First-principles data

[PBEsol + defect scattering theory] IrAl (Pm3̄m) (remark: not checked against measurements; may not be converged with the cell's size; spin-orbit coupling would change it; defects are too plentiful for the dilute model): dilute-limit residual resistivity increase per at.% of excess Ir, off-stoichiometry accommodated by vacancies on the Al sublattice = 12.9 micro-ohm cm, dilute-limit residual resistivity increase per at.% of excess Al, off-stoichiometry accommodated by vacancies on the Ir sublattice = 12.1 micro-ohm cm